DFT results

Calculations on a Si–vacancy defect pair (Si_Ga–v_Zn) in monoclinic ZnGaInO₄ [P2/m, #10] (Ga and Zn ordered in rows, charge 0, spin 1/2, about C1 symmetry, nucleus: O with 3 In at 2.09 to 2.10 Å, 3.07 Å from the atom with the most spin) with r2SCAN on HSE06 geometries (remark: this charge is never the stable one; in a test radical the isotropic part was over 25% off the all-electron value) yield an isotropic ¹⁷O hyperfine coupling a of -14.2 MHz and an axial ¹⁷O hyperfine coupling b (A∥ = a + 2b) of -10.4 MHz.